epsilon-Ti2N (space group P42/mnm), (110) surface, 10.4 Å film; BEEF-vdW (remark: doubtful: it includes the strain energy of another functional's geometry); specific surface energy: 2.49 J/m²